First-principles data

Crystal & System & Functional & Remark & Result \\
\hline
reaction Hacac* → acac* + H* on Al/Co-terminated CoAl(110) & Hacac: acetylacetone (enol), acac: acetylacetonate & r2SCAN+rVV10//rev-vdW-DF2 & the same calculation in rev-vdW-DF2 missed its lab check; the slab's lower magnetic state isn't used & activation barrier from the adsorbed reactant 0.25 eV; energy of the transition state relative to the gas-phase reactant -1.64 eV \\
reaction Rh(acac)(CO)2* → Rh(CH3C(O)CHC(CH2)O)(CO)2* + H* on Rh(111) precovered with 5.7 NH per nm² & 1.57 nm² cell, acac: acetylacetonate & r2SCAN+rVV10//rev-vdW-DF2 & the same calculation in rev-vdW-DF2 missed its lab check on clean surfaces' barriers; the barrier may be too high, as the path starts above the reactants' lowest state; the slab's lower magnetic state isn't used & activation barrier from the adsorbed reactant 0.53 eV; energy of the transition state relative to the gas-phase reactant -2.41 eV; energy of the transition state less that on the clean surface, both relative to the gas 1.21 eV \\
the reaction CH3C(C)O* → CH3CC* + O* on Al-terminated RuAl(100) & - & optB88-vdW//rev-vdW-DF2 & the same calculation in rev-vdW-DF2 missed its lab check & activation barrier from the adsorbed reactant 1.32 eV \\
HCl* dissociation into Cl* and H* on O-covered Mo(110) (10.7 O atoms nm⁻²) & cell cross-section 1.12 nm^2 & RPBE//rev-vdW-DF2 & an adsorbed state may be short-lived; the layer has a lower arrangement that the search missed; the saddle is mainly another motion than the bond's breaking & activation barrier from the adsorbed reactant 0.44 eV \\
splitting of chemisorbed SiHF into adsorbed SiH and a fluorine adatom on Si-terminated NbSi2(10-12) & - & rev-vdW-DF2 & this method missed its lab check; the surface itself rearranges & activation barrier from the adsorbed reactant 0.69 eV \\
the reaction Ni(CH3N(CH3)CH2CHN(CH3)CH3)Cl2* → NiCl2* + CH3N(CH3)CH2CHN(CH3)CH3* on Si-terminated NiSi2(111) & - & RPBE//rev-vdW-DF2 & the path may rise further; only an estimate, as no saddle converged & activation barrier from the adsorbed reactant 0.00 eV \\
the reaction Zn(C2H5)(acac)* → Zn(C2H5)* + acac* on Ir(111) & acac: acetylacetonate & r2SCAN+rVV10//rev-vdW-DF2 & the same calculation in rev-vdW-DF2 missed its lab check & activation barrier from the adsorbed reactant 0.79 eV; energy of the transition state relative to the gas-phase reactant -2.51 eV \\
*CHOH → *COH + *H over Ru(10-15) & - & optB88-vdW//rev-vdW-DF2 & the same calculation in rev-vdW-DF2 missed its lab check & activation barrier from the adsorbed reactant 0.41 eV \\
CNH* → NH* + C* on Si-terminated Mo5Si3(110) & - & r2SCAN+rVV10//rev-vdW-DF2 & the same calculation in rev-vdW-DF2 missed its lab check & activation barrier from the adsorbed reactant 1.39 eV \\
CHCHCHC* dissociation to CHCHCH* + C* over the Si-terminated C54-TiSi2(111) slab & - & RPBE//rev-vdW-DF2 & the surface itself rearranges; the saddle has no imaginary mode on a rigid slab; the barrier may be too low, as DFT didn't follow the whole path & activation barrier from the adsorbed reactant 1.42 eV \\
the reaction Si(CH3)2* → SiCH3* + CH3* on W(110) & - & optB88-vdW//rev-vdW-DF2 & the same calculation in rev-vdW-DF2 missed its lab check & activation barrier from the adsorbed reactant 0.16 eV \\
reaction Ta(N(CH3)2)4(NH)* → Ta(HN(CH3)2)(N(CH3)2)3N* on N-terminated ε-TaN(10-11) & - & r2SCAN+rVV10//rev-vdW-DF2 & the same calculation in rev-vdW-DF2 missed its lab check & activation barrier from the adsorbed reactant 0.76 eV \\
the reaction CHC(O)CF(O)O* → CHC(O)CFO* + O* on Cu(111) & - & rev-vdW-DF2 & this method missed its lab check & activation barrier from the adsorbed reactant 0.29 eV \\
the reaction CH2NH* → CH2N* + H* on Co/Si-terminated CoSi(100) & - & optB88-vdW//rev-vdW-DF2 & the same calculation in rev-vdW-DF2 missed its lab check & activation barrier from the adsorbed reactant 1.44 eV; energy of the transition state relative to the gas-phase reactant -0.47 eV \\
reaction C6H6* → cyclo[CCHCHCHCHCH]* + H* on Si-terminated hexagonal MoSi2(10-11) & - & RPBE//rev-vdW-DF2 & the reactant is unbound in this method, so this means little & activation barrier from the adsorbed reactant 1.03 eV \\
*HCHO → *HCO + *H over Ni(111) & - & RPBE//rev-vdW-DF2 & - & activation barrier from the adsorbed reactant 0.35 eV; energy of the transition state relative to the gas-phase reactant 0.12 eV \\